Simulation summary

a 6-atom Mn cluster on bare Si(100), with buckled dimers (p(2×2)) (lowest form found, unreacted with the surface) was studied in r2SCAN+rVV10 (remark: this method missed its lab check; an atom lies within the surface; the flat form isn't level), where its cohesive energy per atom of the adsorbed cluster, including its bonding to the surface, vs. free atoms (positive = bound) equals 3.27 eV and its reaction energy for dissociation into adsorbed fragments of 3 and 3 atoms equals 0.76 eV.